First-principles data

## amorphous InGaZnO4 of low density (5.53 g/cm³), O atom (bonded to 1 In, 2 Ga and 1 Zn; 3.08 Å from the defect) at interstitial H (charge -1; as H on metal; nearest metals Zn at 1.8 Å, In at 1.9 Å, Ga at 2.6 Å, Zn at 2.7 Å and Ga at 3.4 Å)
HSE06 on r²SCAN geometries results
remark: such values missed their lab check; a learned potential made the glass; usually not the lowest form at this charge
¹⁷O C_Q: 2.41 MHz